r2SCAN+rVV10 run on orthorhombic Mn2Ag5Ga (Pbam) (remark: not the ground state) finished: electronic DOS in a window of about ±0.4 eV centered on the Fermi energy = 0.390 states/eV per atom, spin polarization near EF = -31.26 %, largest on-site spin moment = 4.290 Bohr magnetons
rev-vdW-DF2 run on ZrSeTe (P21/m) (remark: doubtful: it relaxed to a cell whose proportions differ from the given one's by over 8%) finished: electronic DOS in a window of about ±0.4 eV centered on the Fermi energy = 0.244 states/eV per atom, energy per atom referenced to the C2/m atomic arrangement = 6.314 meV/atom
WC run on tetragonal CrCu2 (I4/mmm) finished: electronic DOS in a window of about ±0.4 eV centered on the Fermi energy = 0.671 states/eV per atom, largest on-site spin moment = 2.950 Bohr magnetons
DFT-PBEsol run on CoIn3 (P42/mnm), +1.6% biaxial strain in the (100) plane, other dimensions held finished: electronic DOS in a window of about ±0.4 eV centered on the Fermi energy = 0.466 states/eV per atom, elastic strain energy = 5.984 meV/atom, average in-plane stress (tensile positive) = 2.880 GPa